Simulation summary

At the r2SCAN+rVV10 level, BiPtSi in R3̄m, No. 166 shows a color coordinate L* of 80, an a* coordinate in CIELAB color space of 2, a b* coordinate in CIELAB colour space of -1 and a C* value in CIELAB color space of 3. At the DFT (r2SCAN) level, SSbSc₂ in R3m, No. 160 shows a color coordinate L* of 73, an a* coordinate in CIELAB color space of -1, a b* coordinate in CIELAB colour space of 6 and a C* value in CIELAB color space of 6. At the DFT (r2SCAN) level, B₂Fe₄MnSi in I4/mcm, No. 140 shows a color coordinate L* of 79, an a* coordinate in CIELAB color space of 0.00, a b* coordinate in CIELAB colour space of 5 and a C* value in CIELAB color space of 5. At the DFT (r2SCAN) level, Mg₂PdSc₃ in Cmmm, No. 65 shows a color coordinate L* of 79, an a* coordinate in CIELAB color space of -2, a b* coordinate in CIELAB colour space of 7 and a C* value in CIELAB color space of 7. According to DFT (r2SCAN), MgMn₄Ta in F4̄3m, No. 216 has a color coordinate L* of 83, an a* coordinate in CIELAB color space of 0.00, a b* coordinate in CIELAB colour space of 5 and a C* value in CIELAB color space of 5. At the DFT (r2SCAN) level, Mg₂PPd₅ in Pbam, No. 55 shows a color coordinate L* of 81, an a* coordinate in CIELAB color space of -1, a b* coordinate in CIELAB colour space of 2 and a C* value in CIELAB color space of 2. According to DFT (r2SCAN), BPPd₆ in P3̄1c, No. 163 has a color coordinate L* of 75, an a* coordinate in CIELAB color space of 5, a b* coordinate in CIELAB colour space of 2 and a C* value in CIELAB color space of 6. According to r2SCAN+rVV10, BaBi4O6Cl2 in I4/mmm has a color coordinate L* of 51, an a* coordinate in CIELAB color space of 2, a b* coordinate in CIELAB colour space of -2 and a C* value in CIELAB color space of 3. According to DFT (r2SCAN), Ge₂Ni₃Pd₃Si in P6̄2m, No. 189 has a color coordinate L* of 77, an a* coordinate in CIELAB color space of 0.00, a b* coordinate in CIELAB colour space of 1 and a C* value in CIELAB color space of 1. At the DFT (r2SCAN) level, Zr3Al3Si2 in P-62m shows a color coordinate L* of 78, an a* coordinate in CIELAB color space of 2, a b* coordinate in CIELAB colour space of 3 and a C* value in CIELAB color space of 4. At the DFT (r2SCAN) level, CuIn₂Sr in Cmcm, No. 63 shows a color coordinate L* of 79, an a* coordinate in CIELAB color space of -1, a b* coordinate in CIELAB colour space of -1 and a C* value in CIELAB color space of 1. According to DFT (r2SCAN), La2IrGa10 in I4/mmm has a color coordinate L* of 82, an a* coordinate in CIELAB color space of -1, a b* coordinate in CIELAB colour space of 1 and a C* value in CIELAB color space of 2. According to DFT (r2SCAN), TaNbRuRh in I-4m2 has a color coordinate L* of 81, an a* coordinate in CIELAB color space of -1, a b* coordinate in CIELAB colour space of -2 and a C* value in CIELAB color space of 3. According to DFT (r2SCAN), LiPb₂Y in P4/mmm, No. 123 has a color coordinate L* of 82, an a* coordinate in CIELAB color space of 3, a b* coordinate in CIELAB colour space of 6 and a C* value in CIELAB color space of 6. At the DFT (r2SCAN) level, In₄IrSr in Pmma, No. 51 shows a color coordinate L* of 83, an a* coordinate in CIELAB color space of -2, a b* coordinate in CIELAB colour space of 3 and a C* value in CIELAB color space of 3. According to DFT (r2SCAN), CaGa₃Pd₂ in P6/mmm, No. 191 has a color coordinate L* of 83, an a* coordinate in CIELAB color space of 1, a b* coordinate in CIELAB colour space of 4 and a C* value in CIELAB color space of 4. At the DFT (r2SCAN) level, Co₃Ta in R3̄m, No. 166 shows a color coordinate L* of 82, an a* coordinate in CIELAB color space of -2, a b* coordinate in CIELAB colour space of -3 and a C* value in CIELAB color space of 3. At the DFT (r2SCAN) level, CrGaRhTi in F4̄3m, No. 216 shows a color coordinate L* of 77, an a* coordinate in CIELAB color space of 2, a b* coordinate in CIELAB colour space of 2 and a C* value in CIELAB color space of 2. At the DFT (r2SCAN) level, IrRh₅S₈ in F4̄3m, No. 216 shows a color coordinate L* of 75, an a* coordinate in CIELAB color space of -1, a b* coordinate in CIELAB colour space of 2 and a C* value in CIELAB color space of 2. At the DFT (r2SCAN) level, B₄Ta₂Ti in Immm, No. 71 shows a color coordinate L* of 77, an a* coordinate in CIELAB color space of 0.00, a b* coordinate in CIELAB colour space of 4 and a C* value in CIELAB color space of 4. According to DFT (r2SCAN), Eu₂N₃Si in Cmce, No. 64 has a color coordinate L* of 52, an a* coordinate in CIELAB color space of 4, a b* coordinate in CIELAB colour space of 1 and a C* value in CIELAB color space of 4. At the DFT (r2SCAN) level, CuPd₂Zn₆ in P6/mmm, No. 191 shows a color coordinate L* of 81, an a* coordinate in CIELAB color space of 4, a b* coordinate in CIELAB colour space of 10 and a C* value in CIELAB color space of 11. At the DFT (r2SCAN) level, AlIrMgPt in F4̄3m, No. 216 shows a color coordinate L* of 79, an a* coordinate in CIELAB color space of 2, a b* coordinate in CIELAB colour space of 5 and a C* value in CIELAB color space of 5. According to DFT (r2SCAN), CaGa₂Ni₂ in I4/mmm, No. 139 has a color coordinate L* of 79, an a* coordinate in CIELAB color space of 4, a b* coordinate in CIELAB colour space of 4 and a C* value in CIELAB color space of 5. According to DFT (r2SCAN), GeLa₂Ni₄P₃ in P4mm, No. 99 has a color coordinate L* of 74, an a* coordinate in CIELAB color space of 7, a b* coordinate in CIELAB colour space of 8 and a C* value in CIELAB color space of 10. At the DFT (r2SCAN) level, Cu₄GeLa₂Sn₃ in P4̄m2, No. 115 shows a color coordinate L* of 77, an a* coordinate in CIELAB color space of -1, a b* coordinate in CIELAB colour space of 2 and a C* value in CIELAB color space of 2. At the DFT (r2SCAN) level, Ag₂Al₂Y in I4/mmm, No. 139 shows a color coordinate L* of 76, an a* coordinate in CIELAB color space of 9, a b* coordinate in CIELAB colour space of 15 and a C* value in CIELAB color space of 17. According to DFT (r2SCAN), Ni₂RhZr in P4/mmm, No. 123 has a color coordinate L* of 83, an a* coordinate in CIELAB color space of -2, a b* coordinate in CIELAB colour space of -2 and a C* value in CIELAB color space of 3. According to DFT (r2SCAN), Sc5Al2As in I4/mcm has a color coordinate L* of 75, an a* coordinate in CIELAB color space of 3, a b* coordinate in CIELAB colour space of 4 and a C* value in CIELAB color space of 5. According to DFT (r2SCAN), MgPt4 in I4/m has a color coordinate L* of 85, an a* coordinate in CIELAB color space of 0.00, a b* coordinate in CIELAB colour space of 0.00 and a C* value in CIELAB color space of 0.00. At the DFT (r2SCAN) level, BaIr₂Zn in R3m, No. 160 shows a color coordinate L* of 73, an a* coordinate in CIELAB color space of 0.00, a b* coordinate in CIELAB colour space of 1 and a C* value in CIELAB color space of 1. According to DFT (r2SCAN), AgZr₃ in Imm2, No. 44 has a color coordinate L* of 81, an a* coordinate in CIELAB color space of 2, a b* coordinate in CIELAB colour space of 2 and a C* value in CIELAB color space of 3.